DFT results

formula & system & functional & remark & C_Q(¹¹⁵In) [MHz] & asymmetry parameter of the nuclear quadrupole interaction \\
\hline
amorphous In-Zn-O with In:Zn = 5:1 & In atom (bonded to 4 O and 1 H; to 5 O without the defect; 2.18 Å from the defect) at an O vacancy holding two H (charge +2; as one H on metal and a hydroxyl; the missing O was bonded to 2 In and 1 Zn; nearest metals Zn at 1.8 Å, In at 2.2 Å, In at 2.5 Å, In at 3.4 Å and In at 3.4 Å) & r²SCAN & such values missed their lab check, which had only other elements; a learned potential made the glass & -250 & 0.75 \\